[BEEF-vdW] orthorhombic AsP2Pd3Sr2 (Immm): density of states within about 0.4 eV of the Fermi level = 0.389 states/eV per atom
[r2SCAN+SOC] monoclinic Ge4Ta3Zr2 (P21/c), (010) slab, 6.9 Å film (remark: doubtful: it includes the strain energy of another functional's geometry): surface energy = 2.26 J/m²
[vdW-DF-cx] cubic perovskite BaMoO3 (Pm-3m): density of states within about 0.4 eV of the Fermi level = 0.387 states/eV per atom
[DFT-r2SCAN] SnAt2 (C2/m): hole mass (harmonic mean over directions) = 0.475 m_e
[MS0] monoclinic Al3Au2Ba (C2/m), (110) slab, 8.4 Å film: density of states within about 0.2 eV of the Fermi level = 0.468 states/eV per atom
[DFT-PBEsol] trigonal HgMgTe4Zn2 (P3m1): lowest optical phonon at the zone centre (negative if imaginary) = 23.20 cm⁻¹
[DFT-r2SCAN] AlCoTiV, (110) slab, about 8 Å thick, with Zn for the outermost Al (remark: doubtful): magnetic moment = 0.38 μB per atom
[DFT-PBEsol] rhombohedral Co3Ti (R-3m), (0001) slab, 18.4 Å film: magnetic moment = 0.69 μB per atom
[DFT-r2SCAN] tetragonal Co5Ni4Pt4 (I4/m): magnetic moment = 1.10 μB per atom
[r2SCAN+rVV10] ringwoodite (Mg2O4Si), Mn_{Mg}, 1 in 16: net spin moment of the cell = 5 μB, largest spin moment on one atom = 4.310 μB
[r2SCAN-L] rhombohedral As5La8S3 (R-3m): density of states within about 0.4 eV of the Fermi level = 0.358 states/eV per atom
[WC] Cs4Au4I7Br5 (Cmm2) (remark: doubtful: it includes the strain energy of another functional's geometry): formation energy = -0.93 eV per atom